a-Hf₀.₅Zr₀.₅O₂/a-SiO₂ stack, Zr atom (bonded to 5 O at 1.94 to 2.25 Å and 1 Si at 2.88 Å; 2.0 Å from the defect's centre; 1.2 Å into the amorphous Hf0.5Zr0.5O2 from the interface) at an O vacancy (charge 0; 0.3 Å into the amorphous Hf0.5Zr0.5O2 from the interface) in a stack; HSE06 ΔSCF (remark: atoms' shifts narrowly missed their lab check; one small model of the interface); E_B − ⟨E_B⟩ for Zr 3d (average taken inside the amorphous Hf₀.₅Zr₀.₅O₂ without the defect): -0.45 eV
HfZrO4 (Pc), Al on Zr's site next to F on O's site, polar orthorhombic phase, Hf and Zr in alternate (001) planes, charge -2, on the O site with 2 Zr at 2.04 to 2.16 Å and 1 Hf at 2.13 Å, atom: Zr with 6 O at 2.07 to 2.51 Å and 1 F at 2.47 Å, 2.5 Å from the defect; r2SCAN ΔSCF (remark: such values missed their lab check, which had only other elements); Zr 3d binding energy shift with respect to the pristine bulk: -2.26 eV; initial-state Zr 3d binding-energy shift with respect to the pristine crystal: -1.22 eV; final-state relaxation contribution to the Zr 3d BE shift from the perfect-lattice value: -1.04 eV